Computed values

formula, space group, system, theory, remark, result
otherwise H-covered Si(110), -, "reaction Br* + H* → HBr(g) (recombinative desorption) at two top atoms that surface each other across a trough (Si-Br and Si-H), 1.25 nm² cell", rev-vdW-DF2//r2SCAN+rVV10, r2SCAN+rVV10 missed its lab check on barriers; no saddle was found, ΔE‡ 3.11 eV
"hydroxylated α-cristobalite SiO2(101) (single silanols, 4.9 OH/nm²)", -, "surface O atom (bonded to H, and to F of the adsorbate; accepting an H bond from O, donating an H bond to O; 1.0 Å above the adsorbate-free surface's top heavy atom) beside reacted F2 (split into F (on Si) and FHO (with OH from the slab, with no bond to the surface)), areal coverage of 0.61 per square nanometer", HSE06 ΔSCF on r2SCAN+rVV10 geometries, "its lab check passed, but had no case like this; other products may be lower; less sure, as electrons probably drifted into a level that the hole pulls down", "O 1s binding energy (referenced to the vacuum level of the adsorbate-free surface, calibrated to one measured line) 540.85 eV; oxygen 1s core-electron binding energy shift (ΔCEBE) from the same level in the substrate 2.90 eV"
amorphous ternary oxide containing gallium and zinc in a mole ratio of 1 to 1, -, "O atom (neighbours Ga at 1.82 Å (which has 4 O), Ga at 1.89 Å (3 O), Ga at 1.93 Å (5 O); 2.98 Å from the defect) at an O vacancy holding one H (charge 0; as H on metal; the missing O was bonded to 2 Ga and 2 Zn; nearest metals Ga at 1.6 Å, Ga at 1.7 Å, Zn at 2.1 Å, Zn at 2.4 Å and Zn at 2.9 Å)", DFT-r2SCAN, a learned potential made the glass; this form is never the stable one in HSE06, s-like net spin within the atom's PAW radius 0.003 electrons; spin-up minus spin-down p occupancy of the atom's PAW sphere 0.039 electrons
Al2O3-on-In0.5Ga0.5As heterostructure with (110) substrate orientation, -, As atom (bonded to 2 Ga at 2.49 Å and 2 In at 2.62 Å; 9.1 Å into the In0.5Ga0.5As from the interface) in a stack, DFT-HSE06, one small model of the interface; the alloy is an ordered stand-in, "q_As (IAO, ground state) -0.17 e"
F_O defect in a-Ga-Zn-O (Ga/Zn = 1/5), -, "O site, original bond lengths 1.82 Å (Ga) and 1.94, 2.07, 2.11 Å (Zn)", DFT-r2SCAN, a learned potential made the glass; not checked against measurements; one site in one model, "energy of reaction of ½F2 with the oxygen vacancy of charge 0 to give a filled site of charge +1 (Fermi level at the bottom of the conduction band, negative if energetically favourable) -4.26 eV; energy of reaction of ½F2 with the oxygen vacancy of charge +2 to give a filled site of charge +1 (Fermi level at the bottom of the conduction band, negative if energetically favourable) -4.51 eV"
amorphous In-Ga-Zn-O (In:Ga:Zn = 1:3:2), -, "O atom (neighbours Ga at 1.83 Å (which has 3 O), Ga at 1.83 Å (4 O), In at 2.19 Å (5 O); 3.41 Å from the defect) at an O vacancy holding one H (charge 0; as H on metal; the missing O was bonded to 1 In and 2 Ga; nearest metals Ga at 1.6 Å, Ga at 1.9 Å, In at 2.5 Å, Zn at 3.3 Å and In at 3.5 Å)", LAK on r2SCAN geometries, a learned potential made the glass; it may ionize in a larger cell; this form is never the stable one in HSE06, s-like net spin within the atom's PAW radius 0.005 electrons; spin-up minus spin-down p occupancy of the atom's PAW sphere 0.053 electrons
one He atom on free-standing graphene with a divacancy whose 4 rim atoms are replaced by O, -, -, r2SCAN+rVV10, -, ΔE_ZPE from the free gas to the transition state for permeation 0.098 eV
Ni(CH2CHCH2)2 adsorbed on Al/Ni-terminated NiAl(110), -, -, detailed balance with unit sticking on rev-vdW-DF2, this method missed its lab check on binding energies, log10(k_d/s⁻¹) for desorption at 200 °C 7.8; log10(k_d/s⁻¹) for desorption at 300 °C 9.5; log10(k_d/s⁻¹) for desorption at 400 °C 10.7
wurtzite GaN with Sr on 25% of the cation sites and Zr on 25% of the cation sites, -, "stress-free, one quasi-random Ga24Sr12Zr12N48 cell", DFT (LDA), the same calculation in r2SCAN+rVV10 missed its lab check, ion-clamped dielectric constant perpendicular to c 6.92; ε_∞ parallel to c 6.91
zinc-blende AlP, -, "Sb_Al center, neutral charge state", PBEsol (partly with r2SCAN force constants) + T-matrix and Boltzmann transport, "the same calculation in r2SCAN missed its lab check; from a small supercell, whose images affect the defect strongly; the force constants are rough", number density of defects degrading the 300 K lattice thermal conductivity by 10% 1.5e+18 cm^-3; number density of defects degrading the 300 K lattice thermal conductivity by 50% 3.3e+19 cm^-3
Te_S defect in a free-standing 1T-HfS2 monolayer, -, -, r2SCAN+rVV10, depends on the cell's size; one charge is never the lowest in HSE06 (negative U); such values missed their lab check, "E(+1/0) - E_VBM -0.04 eV; E_CBM - E(+1/0) 1.66 eV; Fermi-level position of the +1/0 charge-state transition, with the vacuum level as zero -6.74 eV"
a-HfO2 with a surface OH coverage of 6.7 per nm², -, "reaction [C4H9S]* + Hf(OtBu)4 → OtBu* + [C4H9S]Hf(OtBu)3 (Hf(OtBu)4 = tetrakis(tert-butoxo)hafnium) at a full inhibitor layer of butanethiol (bound by BuSH + OH* → C4H9S* + H2O; 3.3 per nm²), A = 1.19 nm² per cell", HSE06-D3(BJ)//r2SCAN+rVV10, "not checked against measurements; crowded by its periodic images; from a constrained structure, not a true saddle; one patch of a glass that a learned potential made", activation barrier from the adsorbed state 2.10 eV
amorphous InGaZnO4 of low density (5.24 g/cm³), -, "Zn atom (bonded to 3 O at 1.85 to 1.91 Å), defect-free, quenched sample 1", DFT-r2SCAN, such values missed their lab check; a learned potential made the glass, nuclear quadrupole coupling constant C_Q of ⁶⁷Zn 52.5 MHz; η (EFG) 0.17
"Sb-doped 4H-SiC (P6₃mc, 3.0×10²¹ cm⁻³, 6.25% of C sites substituted)", -, "periodic array of neutral dopants, site beside 4 Si (hexagonal), at the undoped r2SCAN lattice, a competing form, moved to the site beside 4 Si (quasi-cubic), site symmetry 3m", DFT-r2SCAN, not checked against measurements, total energy relative to the favored structure with 3m site symmetry 0.15 eV; interatomic distance from Sb averaged over its first nearest neighbors (1NN) 2.289 Å; length of the shortest bond to antimony 2.286 Å; length of the longest bond between antimony and its nearest neighbours 2.299 Å; Sb displacement from the substitutional site 0.01 Å
CH2C(C)C(C)CHO* → CH2C(C)C(C)CO* + H* on Ru(0001), -, -, rev-vdW-DF2, this method missed its lab check, "intrinsic activation energy of the surface step, from the adsorbed reactant 0.79 eV"
SiGe (F-43m) with Al replacing 3.12% of the Ge atoms (7.3×10²⁰ cm⁻³), -, "ordered-alloy model without spin-orbit coupling, periodic arrangement of neutral dopant atoms, undoped bulk r2SCAN cell dimensions", HSE06 on r2SCAN geometries, not checked against measurements, valence band maximum relative to the Fermi level 0.283 eV; depth of E_F below the CB edge 1.304 eV
tellurium atom replacing gallium in a free-standing GaTe monolayer, -, -, r2SCAN+rVV10 + spin-orbit coupling, such values missed their lab check, "E(-1/-2) - E_VBM 2.18 eV; E_CBM - E(-1/-2) -0.46 eV; Fermi-level position of the -1/-2 charge-state transition, with the vacuum level as zero -3.23 eV"
reaction Co(CH3C(CH2)CH3)Cl* → CoCl* + CH3C(CH2)CH3* on Al/Co-terminated CoAl(110), -, -, RPBE//rev-vdW-DF2, this method puts whole depositions too far uphill; the program warned about an electronic state, ΔE_rxn (species adsorbed separately) -0.39 eV
amorphous In-Ga-Zn-O (In:Ga:Zn = 3:1:1), -, nearest metal to an H on metal at an O vacancy holding one H (charge -1; with two electrons trapped on metals), LAK ΔSCF on r2SCAN geometries, "not checked against measurements; a learned potential made the glass; without the cell's charged background, about 0.2 eV higher per unit of positive charge; most sites may ionize in a larger cell; most sites are probably less stable than at charge +1", "average Zn 2p chemical shift at 5 zinc sites from the mean zinc binding energy in the defect-free film 0.02 eV; Zn 2p CLS (min. of 5 Zn sites, site BE minus average Zn BE in the defect-free film) -0.39 eV; Zn 2p core-level binding energy shift relative to the Zn average in the defect-free film (maximum over 5 sites where the atom is Zn) 0.86 eV"
amorphous In-Ga-Zn-O (In:Ga:Zn = 2:2:1), -, metal with a share of the trapped electrons at interstitial H (charge -1; with two electrons trapped on metals), HSE06 on r2SCAN geometries, such values missed their lab check; a learned potential made the glass; some sites may ionize in a larger cell; some sites aren't minima in HSE06; some sites include a lasting rearrangement of the glass; most sites are probably less stable than at charge +1, maximum magnitude of C_Q(⁷¹Ga) over 10 such Ga sites 34.9 MHz; 1σ site-to-site scatter of the unsigned ⁷¹Ga quadrupole coupling C_Q (e²qQ/h) for 10 sites where the atom in question is Ga 6.4 MHz
CoIn3, P42/mnm, r2SCAN structure, PBEsol + Boltzmann transport with a constant mean free path, not checked against measurements, "transverse orbital magnetoresistance ratio averaged over three axes for field times mean free path of 100 T nm 2.5 %; transverse orbital magnetoresistance ratio averaged over three axes for field times mean free path of 1000 T nm 78 %; longitudinal orbital magnetoresistance Δρ/ρ at Bℓ = 100 T nm, averaged over three axes 1.8 %; longitudinal orbital magnetoresistance Δρ/ρ at Bℓ = 1000 T nm, averaged over three axes 41 %"
Mo(NtBu)2(NMe2)2 adsorbed on amorphous Al2O3 with 7.2 OH per nm², -, "coverage 0.45 per nm², intact", r2SCAN+rVV10, "one small patch, and a learned potential made the glass; the surface is metastable, as it has a lower form; at best metastable, as a reacted form is lower in r2SCAN+rVV10; a bond of the surface opens", "substrate deformation energy E_def,sub 1.16 eV; ΔE_def of the adsorbate 0.85 eV; interaction energy (E_int) of the distorted fragments, adsorbate and surface -3.75 eV; change in nonlocal dispersion energy on adsorption -0.91 eV"
isolated Cr⁰–As⁰ atom pair, -, "unrestricted formalism, lowest electronic state obtained", scalar-relativistic MP2, unlike r2SCAN's, N↑ − N↓ at 1.2 Å separation 3; N↑ − N↓ at 1.3 Å separation 3
transition state of the gas-phase ligand exchange Ir(MeCp)(chd) + AlH3 → IrH(chd) + AlH2(MeCp), -, "singlet path, step 1 of 2; chd: 1,3-cyclohexadiene", ωB97X-D3(BJ), -, d(Al–C) for the bond formed by the reaction 2.41 Å; Mayer bond order for the aluminum–carbon bond established in the course of the reaction 0.38